compound & symmetry & method & result \\
\hline
rubidium lead tribromide & P4/mbm, tetragonal & r2SCAN+rVV10 & net magnetic moment 0.00 μB per atom \\
LuRhC2 & Amm2 & r²SCAN & mean linear thermal expansion at 300 K in the full quasi-harmonic approximation by r2SCAN 9.5 10⁻⁶/K; share of the positive part of the expansion at 300 K that modes with a negative Grüneisen parameter cancel, by r2SCAN 0.0 % \\